Calculated properties

1. Si(100)-(2×1) with coadsorbed NH2 and H (one pair per dimer, all NH2 along one edge of the dimer row), band of the symmetric N-H stretch of NH2 bonded to Si (one mode per cell) at the reacting site after the step N-H* + SiMe3(NMe2) → N-SiMe3* + HNMe2, in-plane cell area of 1.2 nm²: PBEsol (remark: not checked against measurements; the product may have lower forms) infrared intensity (per cell, field normal to the surface) 2.1 km/mol
2. (101)-oriented alpha-cristobalite SiO2 with 4.9 Q3 Si-OH surface sites per nm², band of the O-C stretch of CH3 bonded to O (mixed with the skeletal bend at Si bonded to C and three O; 2 modes per cell) at the reacting site after the step O-H* + SiPh(OMe)3 → O-SiPh(OMe)2* + MeOH, in-plane cell area of 1.6 nm²: PBEsol (remark: not checked against measurements; the product may have lower forms) infrared intensity (per cell, field normal to the surface) 130 km/mol